compound, case, method, remark, intrinsic coercive field from the path's steepest slope (forward) [MV/cm], intrinsic coercive field from the path's steepest slope (backward) [MV/cm]
"Hf0.5Zr0.5O2:Sr (Pca2₁, 6.25% cation-site substitution, 3.12% of O sites vacant for charge balance)", "(111) film with ε_xx = ε_yy = -2% in the film plane, one Hf15Zr15Sr2O62 SQS supercell, homogeneous reversal, former spacer layers carrying the polarization afterwards and former polar layers acting as spacers", DFT-r2SCAN, the same calculation in r2SCAN+rVV10 missed its lab check; real films switch at far lower fields, 6.6, 1.6
polar orthorhombic (Pca21) ZrO2 with Sr on 6.25% of the cation sites and Mo on 6.25% of the cation sites, "stress-free, one SQS (Zr28Sr2Mo2O64), homogeneous switching, polar layers become spacers and spacers become polar", r2SCAN+rVV10, this method missed its lab check; real films switch at far lower fields, 7.7, 6.4
"HfO2:Y (Pca2₁, 6.25% cation-site substitution, 1.56% of O sites vacant for charge balance)", "(001) film with ε_xx = ε_yy = +1% in the film plane, one Hf30Y2O63 SQS supercell, homogeneous reversal, former spacer layers carrying the polarization afterwards and former polar layers acting as spacers", DFT-r2SCAN, the same calculation in r2SCAN+rVV10 missed its lab check; real films switch at far lower fields, 22.6, 19.5
polar orthorhombic (Pca21) HfO2 with Y on 6.25% of the cation sites and Ta on 6.25% of the cation sites, "(001) film at -2% biaxial strain, one quasi-random Hf28Y2Ta2O64 cell, uniform polarization reversal with oxygen crossing the cation planes, through Pbcm", DFT-r2SCAN, the same calculation in r2SCAN+rVV10 missed its lab check; real films switch at far lower fields, 21.4, 21.7